Calculated properties

At the LDA level, tetragonal Be-Zr-Ir-Al compound BeZrIrAl in P4₂/mmc (remark: doubtful: it includes the strain energy of another functional's geometry) shows a total energy with respect to the F4̄3m-ordered phase of 133.7 meV/atom.
At the HSE06 level, LiZrCoPb in P4/nmm (remark: doubtful: it includes the strain energy of another functional's geometry) shows a total energy with respect to the F4̄3m-ordered phase of 177.6 meV/atom.
According to MS-B86bl, cubic Nb-Co-Ni-Al compound NbCoNiAl in P4̄3m (remark: doubtful: it includes the strain energy of another functional's geometry) has a total energy with respect to the F4̄3m-ordered phase of -31.79 meV/atom.
At the r2SCAN-L level, tetragonal Ni-Au-Cu-In compound NiAuCuIn in P4₂22 (remark: doubtful: it includes the strain energy of another functional's geometry) shows a total energy with respect to the F4̄3m-ordered phase of -1.287 meV/atom.
According to HSE06, tetragonal Zr-Ru-Fe-Sn compound ZrRuFeSn in P4₂/mmc (remark: doubtful: it includes the strain energy of another functional's geometry) has a total energy with respect to the F4̄3m-ordered phase of 23.57 meV/atom.
At the GAM level, tetragonal BaSrZrTaO₆ in P4₂/mmc (remark: doubtful: it includes the strain energy of another functional's geometry) shows a total energy with respect to the F4̄3m-ordered phase of -1.947 meV/atom.
According to optB86b-vdW+SOC, tetragonal Mg-Zr-Ir-Co compound MgZrIrCo in P4/nmm (remark: doubtful: it includes the strain energy of another functional's geometry) has a total energy with respect to the F4̄3m-ordered phase of 29.95 meV/atom.
According to SevenNet-0 (machine-learned potential), tetragonal Li-Nb-Ir-Al compound LiNbIrAl in P4/nmm has a total energy with respect to the F4̄3m-ordered phase of 193.5 meV/atom.
At the MS-PBEl level, cubic Mg-Ir-Ag-In compound MgIrAgIn in P4̄3m (remark: doubtful: it includes the strain energy of another functional's geometry) shows a total energy with respect to the F4̄3m-ordered phase of -8.756 meV/atom.
According to r2SCAN, KRbNaHoF6 in P42/mmc (remark: doubtful: it includes the strain energy of another functional's geometry) has a total energy with respect to the F4̄3m-ordered phase of 58.39 meV/atom.
According to PBEsol, cubic V-Mn-Fe-Ga compound VMnFeGa in P4̄3m has a total energy with respect to the F4̄3m-ordered phase of -5.318 meV/atom, a Voigt-Reuss-Hill Poisson ratio ν_VRH of 0.284, a polycrystalline longitudinal elastic wave velocity v_l of 6.829 km s⁻¹, an isotropic aggregate V_S of 3.750 km s⁻¹ and a θ_D from the mean sound velocity of 551.6 K.
According to PET-OMat-S (machine-learned potential), tetragonal Ti-Mn-Ir-Ru compound TiMnIrRu in P4/nmm has a total energy with respect to the F4̄3m-ordered phase of 11.60 meV/atom.